Simulation summary

| Crystal | Space group | Theory | V/N [A^3/atom] |
|---|---|---|---|
| tetragonal LaMgBi2 | P4/nmm | PBEsol | 29.0 |